[r2SCAN meta-GGA] Sr2Pd6GaGe [#12]: occupation n_4d per Pd atom = 9.5, occupied Pd 4d band centre relative to E_F = -2.88 eV, occupation n_4s per Ga atom = 1.3, occupied Ga 4s band centre relative to E_F = -6.85 eV, occupation n_4p per Ga atom = 2.3, occupied Ga 4p band centre relative to E_F = -2.73 eV
[r2SCAN meta-GGA] AgZnGa2 [#123]: occupation n_4p per Ga atom = 2.4, occupied Ga 4p band centre relative to E_F = -4.16 eV